| compound | space group | case | expt. | method | remark | result |
|---|---|---|---|---|---|---|
| zirconium oxide (Zr5O2) | C2/c | - | - | r2SCAN | - | formation energy from the elements -1.71 eV/atom |
| SiSeS | P2_1/c | temperature: 300, mass of: Se, mass: 127.6 | - | Boltzmann equation in r2SCAN+D4, with Se's mass set to 127.6 | - | wave-like tunneling fraction of the lattice thermal conductivity at room temperature from the Boltzmann transport equation in r2SCAN with the mass of one element altered 2.01 %; r2SCAN BTE 4ph share of heat-carrying phonon scattering at room temperature with mass substitution on one element 16.0 %; Λ50 at room temperature (phonon BTE, r2SCAN, mass of one element changed) 23.5 nm; κph,a (300 K, r2SCAN BTE, modified mass for one atomic species) 1.08 W/(m K); κL along b at room temperature (r2SCAN, phonon BTE, modified mass for one element) 2.28 W/(m K); κph ∥ c (300 K, phonon BTE, DFT-r2SCAN, modified mass for one element) 5.62 W/(m K) |
| lead nickel fluoride (PbNiF6) | R-3 | - | - | HSE06 | - | computed energy band gap 2.93 eV |
| Cu3PSe2S2 | C2 | - | - | HSE06 | - | computed energy band gap 1.48 eV |
| huntite-type SmAl3(BO3)4 | - | - | - | r2SCAN+rVV10 | - | bulk modulus K 207 GPa |
| yttrium hafnium nitride (Y3Hf2N4) | P-3m1 | - | - | rev-vdW-DF2 | - | volume 14.9 Å³ per atom |
| La2CoSn4 intermetallic | Amm2 | - | - | r2SCAN | - | bandwidth of hyperbolic dispersion 0.00 eV; C* value in CIELAB colour space 4; perceptual lightness L* 76; a* value 1; color coordinate b* 4; smallest principal value of ħω_p 1.33 eV |
| Sr3Au2 intermetallic | R-3 | (10-11) facet | - | r2SCAN | - | E_vac − EF 2.71 eV |
| CsTlCaO3 | Cmcm | - | - | r2SCAN | - | ε∞ (r2SCAN) 4.01 |
| strontium gallium silicide (Sr4GaSi3) | Pmm2 | - | - | PBEsol | - | D_calc 3.79 g/cm^3; E_hull (compound itself excluded from the hull) 2 meV per atom; total DOS at the Fermi energy 0.34 per eV per atom |
| Zn2SiO4-III | Pnma | - | Zn2SiO4 (willemite, R-3): band gap 5.4 eV | HSE06 | - | computed minimum direct band gap 4.71 eV |
| Th2Ru2Pb intermetallic | Cmmm | (010) facet | - | r2SCAN+rVV10 | - | surface energy σ 1.10 J m-2 |
| lithium ruthenium oxide (LiRuO3) | R3c | - | - | time-dependent LDA | - | TDDFT principal electron energy-loss peak position 27.8 eV |
| Ba3Ge2B6O16 | P-1 | - | - | r2SCAN | - | formation energy from the elements -2.69 eV/atom |
| zircon ScVO4 | - | - | - | r2SCANh | - | electronic contribution to the dielectric constant 4.41; lowest zone-centre optical mode frequency 108 1/cm; highest phonon frequency at Γ with the non-analytical term correction 996 1/cm |
| double perovskite NiMnSc2O6 | - | gap: G0W0, wavelength: 413, thickness: 200 | - | r2SCAN+U with independent particles and G0W0's gap, where absorption reaches 1 per μm | by direct transitions alone, 0.16 eV above the indirect gap | absorption onset (α = 1 μm⁻¹) 2.99 eV |
| Lu2O2S | P-3m1 | - | - | an optimally tuned hybrid (PBE-based) | - | tuned short-range Fock exchange fraction α 33.8 %; ⟨r²⟩ − ⟨r⟩² of the Wannier function used for tuning 2.11 Å² |
| hafnium zirconium carbide (Hf4ZrC4) | I4/m | (310) facet | - | r2SCAN | - | E_vac − EF 3.45 eV |
| HgBeSe2 | I-42d | temperature: 300, bands: hse06, carriers: electrons, doping: 19 | - | strained cells' levels (r2SCAN, without spin-orbit coupling) | - | electron DP constant 4.9 eV |
| corundum-type Rh2O3 | - | - | - | PBE0 | - | electronic contribution to the dielectric constant 8.46; lowest zone-centre optical mode frequency 219 1/cm; highest phonon frequency at Γ with the non-analytical term correction 702 1/cm |
| tetragonal perovskite KCrF3 | - | - | - | r2SCAN+U | - | D_calc 3.35 g/cm^3; E_hull (compound itself excluded from the hull) 46 meV per atom |
| orthorhombic CaHfO3 | - | - | - | r2SCAN | - | D_calc 6.98 g/cm^3; E_hull (compound itself excluded from the hull) -38 meV per atom; atomization energy per atom 7.05 eV/atom |
| iron antimonide (FeSb4) | C2/m | - | - | PBEsol | - | net magnetization 0.00 μB per atom |
| Zr6ZnIn5 intermetallic | Cmmm | - | - | r2SCAN | - | formation energy from the elements -0.40 eV/atom |